formula, symmetry, system, functional, min. optical phonon freq. at Γ (imag. as negative) [1/cm]
BaMg2Cu2, I4/mmm, +1.5% uniaxial strain along [001], DFT (r2SCAN), 95.38
Sc2TiNbGe2, P-4m2, -, MACE-MPA-0 (machine-learned potential), 106.6